First-principles data

* gas-phase dissociative electron attachment e⁻ + SnMe3(tBu) → SnMe2(tBu) + CH3⁻: B2GP-PLYP-D3(BJ)//ωB97X-D3(BJ) (remark: not checked against measurements) E_th (thermochemical, 0 K) 2.96 eV
* cubic Y2O3 [Ia-3, no. 206], Cl_{i}: r²SCAN (remark: the guest may have taken a host atom's site) Bader charge of the Cl atom in charge state +1 -0.78 e, Bader charge of the Cl atom in charge state -1 -0.80 e
* HI on the Si(100)-(2×1):H surface, one H on every dimer atom, intact molecule, surface coverage 0.85 nm^-2: HSE06-D3//r2SCAN+rVV10 (remark: not checked against measurements) ΔE_ads (negative means binding) -0.27 eV
* h-BN, H_{i}–H_{i} complex, at the measured lattice, charge +1, spin 1/2, about Cs symmetry, nucleus: H with 1 N at 1.03 Å, part of the defect, 3.1 Å from the atom with the most spin: r2SCAN on HSE06 geometries (remark: this charge is never the stable one) A_iso(¹H) 22.6 MHz, ¹H anisotropic hyperfine constant b (A∥ = a + 2b) 1.81 MHz, atomic spin population (Voronoi partitioning) 0.012 electrons
* clean NiAl(110) surface, surface Al atom (bonded to 6 Ni and 3 Al, and to F of the adsorbate; 0.1 Å above the adsorbate-free surface's top heavy atom) beside reacted CF2 (split into CF (on Al and Ni) and F (on Al)), θ = 1.08 nm⁻²: r2SCAN ΔSCF on r2SCAN+rVV10 geometries (remark: its lab check passed, but had no case like this; its calibration, in a metal, may not carry over; other products may be lower) aluminum 2p3/2 electron binding energy below the Fermi level after calibration against a single experimental peak 72.90 eV
* diamond-cubic Ge [Fd-3m], interstitial Si, neutral, 1e20 defects/cm³: HSE06 (partly with r2SCAN force constants) + T-matrix and Boltzmann transport (remark: the same calculation in r2SCAN missed its lab check; from a small supercell, whose images affect the defect strongly) mean phonon relaxation rate due to defect scattering at 0.5 THz 0.064 ns⁻¹, mean phonon relaxation rate due to defect scattering at 1 THz 1.3 ns⁻¹, mean phonon relaxation rate due to defect scattering at 1.5 THz 16 ns⁻¹, mean phonon relaxation rate due to defect scattering at 2 THz 98 ns⁻¹, mean phonon relaxation rate due to defect scattering at 3 THz 81 ns⁻¹, mean phonon relaxation rate due to defect scattering at 4 THz 64 ns⁻¹
* a single Ru adatom on Pt(100): RPBE (remark: the same calculation in r2SCAN+rVV10 missed its lab check on metal adatoms) adsorption energy relative to the free atom (negative = bound) -4.926 eV
* gaseous PO2H⁺, doublet, cation of: hydridodioxophosphorus: ωB97X-D3(BJ) P Hirshfeld charge 0.87 e, least positive Hirshfeld partial charge among the oxygen atoms -0.14 e, Hirshfeld charge of the most positive oxygen atom 0.10 e, H Hirshfeld charge 0.17 e, unpaired spin population on phosphorus from Hirshfeld analysis 0.06, minimum Hirshfeld spin population on any O atom 0.05
* H-covered InN(0001) with a 2×2 N-adatom reconstruction, reaction Mg(C5H5)2(g) + H* → MgC5H5* + C5H6(g) (exchange with a surface group; the molecule's C atom bonds to the surface group's H atom, and the rest of the molecule stays on the surface) at a surface N adatom, cell cross-section 1.30 nm² parallel to the surface: r2SCAN+rVV10 change in the pre-reaction adsorption energy on including ZPE 0.00 eV, ΔZPE of reaction (separated reactants → separated products) -0.03 eV
* gas-phase reaction SiBr → Si + Br: a collision-limit estimate on r2SCAN-D4//PBE0-D3(BJ) (remark: not checked against measurements) upper-limit estimate of log10(k_∞ / s⁻¹) at T = 200 °C -26.0, upper-limit estimate of log10(k_∞ / s⁻¹) at T = 300 °C -18.9, upper-limit estimate of log10(k_∞ / s⁻¹) at T = 400 °C -13.9
* gas-phase reaction Al(CH3CH(CH3)O)I2 → AlHI2 + CH3C(CH3)O: PBE0-D3(BJ) (remark: not checked against measurements) reaction enthalpy at 298 K 180.0 kJ/mol, Δ_rS(298 K, 1 bar) 174 J/(mol K)
* BH3 on the (10-15) surface of ruthenium: detailed balance with unit sticking on optB88-vdW//rev-vdW-DF2 (remark: the same calculation in rev-vdW-DF2 missed its lab check on binding energies) log10 of the desorption rate constant in s⁻¹ at 200 °C -12.1, log10 of the desorption rate constant in s⁻¹ at 300 °C -7.1, log10 of the desorption rate constant in s⁻¹ at 400 °C -3.6
* hydroxylated α-Al2O3(0001), with 15.3 bridging OH per nm², Si atom (bonded to 3 Cl and Si, and to O of the surface) of intact adsorbed Si2Cl6, coverage 0.73 per nm²: r2SCAN ΔSCF on r2SCAN+rVV10 geometries (remark: its lab check passed, but had no case like this; partly dissociated, with a bond stretched by over 18%; a bond of the surface opens) Si 2p3/2 core ionization energy (relative to the vacuum level of the surface with no adsorbate, calibrated using one experimental peak) 106.23 eV
* Pt2Al [Pnma, no. 62], relaxed using the r2SCAN functional, b the shortest axis and c the longest: PBEsol + Boltzmann transport with a constant mean free path (remark: the same calculation in r2SCAN missed its lab check) n_H(295 K) from the magnitude of the mean Hall coefficient 5.61 ×10²² cm⁻³, μ_H(295 K) per nm of mean free path 0.702 cm²/(V s)
* bare Cu(111), C atom (in C2H5; bonded to 2 H and C, and to 3 Cu of the surface) of reacted ZnEt2 (split into C2H5Zn (on Cu) and C2H5 (on Cu)), coverage 0.67 per nm²: RPBE ΔSCF on r2SCAN+rVV10 geometries (remark: its lab check passed, but had no case like this; other products may be lower) carbon 1s electron binding energy below the Fermi level after calibration against a single experimental peak 283.76 eV
* tungstenite (WS2) [P6_3/mmc, no. 194], Ba_{W}: r2SCAN+rVV10 with HSE06 band edges (remark: not converged with the cell's size) (0/-1) defect level above the top of the valence band 0.46 eV, (0/-1) defect level below the bottom of the conduction band 1.12 eV, (-1/-2) defect level above the top of the valence band 1.20 eV, (-1/-2) defect level below the bottom of the conduction band 0.38 eV
* normal As–As bond in the vicinity of the In0.5Ga0.5As(001)/Al2O3 interface (In0.5Ga0.5As with As termination), 1.2 Å into the In0.5Ga0.5As from interface 1, the upper As-terminated (001) face of In0.5Ga0.5As against Al2O3, at a site bonded to 1 As + 1 Ga + 1 In: TASK (remark: one site in one model; shallow levels aren't counted) charge state with the lowest formation energy at every Fermi level in the In0.5Ga0.5As gap 0.00 e
* CH2CHC(O)CCHC* → CHCHC(O)CCHC* + H* on Mo(110): RPBE//rev-vdW-DF2 (remark: not checked against measurements) ΔE_rxn (species adsorbed separately) -0.45 eV
* hydrolysis of the Si–N bond in the SiCN cluster model Si(CH3)3-NHSiH3 by H2O in aqueous solution, direct pathway with no adduct intermediate, in pure water, 3 extra water molecules treated explicitly: PBE0-D3(BJ)/SMD//B3LYP-D4 (remark: this method missed its lab check; the change with temperature is unreliable; ωB97M-V's Si-N barriers are far below those from measured etch rates) log10 of the per-bond transition state theory rate in s⁻¹ at 80 °C in pure H2O -6.5, log10 of the per-bond transition state theory rate in s⁻¹ at 160 °C in pure H2O -4.5
* Cl_O defect in a-In-Ga-O (In/Ga = 1/5), charge -1, as a chloride ion, with two electrons trapped near it, with Cl bonded to Ga at 2.33 Å: r²SCAN (remark: a learned potential made the glass) highest harmonic wavenumber of the defect with the host atoms frozen 264 cm⁻¹, Bader charge of that Cl -0.68 e
* gaseous SiFI2, name: fluorodiiodosilyl radical: ωB97X-D3(BJ) ZPE 0.132 eV
* gaseous RhMeCl⁻, triplet, anion of: chloro(methyl)rhodium: PBE0-D3(BJ)//ωB97X-D3(BJ) (remark: the singlet is spin-contaminated, so the true gap is probably about twice this) relative electronic energy of the singlet (triplet = 0) 0.29 eV
* wurtzite GaN [P63mc], Y on Ga's site: r2SCAN with HSE06 band edges only thermodynamically stable charge state 0.00 e
* the asymmetric 77° grain boundary (-7 1 5)/(0 1 -2) in C54 TiSi2, with a the shortest axis and c the longest: GGA-PBEsol (remark: not checked against measurements) specific grain boundary energy 1.67 J m-2